| Formula | Space group | Case | Functional | Remark | Result |
|---|---|---|---|---|---|
| Nb | Im-3m | Cr on Nb's site at the coherent twin boundary on (112), after sliding sideways from the ideal structure | RPBE on r2SCAN geometries | not checked against measurements; the reference site may not be converged; this method finds another magnetic state | E_seg at the site nearest the fault plane, negative for binding -0.001 eV |
| Ir in place of one Si atom 3.1 Å below the Ni-terminated δ-Ni2Si(100) surface | - | axes b < a < c | r2SCAN+rVV10 on rescaled rev-vdW-DF2 geometries | the same calculation in rev-vdW-DF2 missed its lab check on pure metals; a whole plane shifted sideways, so it may depend on the slab's size | energy of segregation from the corresponding site 3.5 Å deep to this site (negative if favorable) -0.17 eV |
| Ru in place of one Al atom in the top plane of the Al/Ru-terminated RuAl(110) surface | - | - | RPBE on rescaled rev-vdW-DF2 geometries | the same calculation in rev-vdW-DF2 missed its lab check on pure metals; reference state: magnetic, but relaxed without spin | energy of segregation from the corresponding site 4.2 Å deep to this site (negative if favorable) -0.09 eV |
| Au | Fm-3m | Ga on Au's site at the coherent twin boundary on (111) | PBEsol on rescaled r2SCAN geometries (VASP) | not checked against measurements | E_seg at the site nearest the fault plane, negative for binding -0.035 eV |
| Ti | P63/mmc | Ag on Ti's site at the top of the slip by 1/3[-12-10] on (10-10) | PBEsol on r2SCAN geometries | not checked against measurements | E_seg at the site nearest the fault plane, negative for binding 0.032 eV; minimum segregation energy among sites near the fault, negative if attractive -0.151 eV |
| GaP | F-43m | Mn on Ga's site at the coherent twin boundary on (111), rotational twin, charge state -1 | PBEsol on rescaled r2SCAN geometries (VASP) | not checked against measurements; uncertain by about 0.005 eV from the potential step across the fault | dopant segregation energy at the site closest to the fault plane, taken from the side of the polar fault with the lower dopant energy, negative values meaning segregation is favored -0.013 eV |
| single H-for-Al substitution in the terminating Al plane of NiAl(100) | - | H sitting off-center within the vacancy, E_f of the vacancy included | BEEF-vdW on rescaled rev-vdW-DF2 geometries | the same calculation in rev-vdW-DF2 missed its lab check on pure metals; metastable, as the impurity lies lower away from the site | energy of segregation from the corresponding site 5.7 Å deep to this site (negative if favorable) -1.90 eV |
| Si | Fd-3m | N on Si's site at the coherent twin boundary on (111), q = 0, impurity together with the carrier it contributes, as at high dopant concentration | PBEsol on r2SCAN geometries | not checked against measurements | E_seg at the site nearest the fault plane, negative for binding -0.007 eV; minimum segregation energy among sites near the fault, negative if attractive -0.078 eV |
| Pd substituting for one Si atom at a depth of 2.7 Å in Si-terminated IrSi(011) | - | c > a > b cell setting | r2SCAN+rVV10 on rescaled rev-vdW-DF2 geometries | the same calculation in rev-vdW-DF2 missed its lab check on pure metals; reference state: a whole plane shifted sideways, so it may depend on the slab's size | energy of segregation from the corresponding site 4.5 Å deep to this site (negative if favorable) 0.04 eV |
| SiC | P63mc | interstitial Li at the single Shockley stacking fault (3,1) on (0001), 4H polytype, Zhdanov symbol read towards the Si-terminated face, charge state q = +1 | PBEsol on r2SCAN geometries | not checked against measurements | fault segregation energy, minimum-energy site near the middle of the polar fault, negative for attraction, relative to the guest's lower-energy side 0.009 eV |
| ZrN | Fm-3m | V on Zr's site at the coherent twin boundary through the cations on (111) | PBEsol on r2SCAN geometries | not checked against measurements; this method finds another magnetic state | E_seg at the site nearest the fault plane, negative for binding 0.309 eV; minimum segregation energy among sites near the fault, negative if attractive 0.042 eV |
| CdSe | P63mc | Na on Cd's site at the I2 stacking fault on (0001), charge state -1 | PBEsol on rescaled r2SCAN geometries (VASP) | not checked against measurements; uncertain by about 0.01 eV from the potential step across the fault | dopant segregation energy at the site closest to the fault plane, taken from the side of the polar fault with the lower dopant energy, negative values meaning segregation is favored 0.036 eV; minimum segregation energy over sites near the planar fault, for the side of the polar fault on which the defect has the lower energy, negative if bound to the fault 0.007 eV |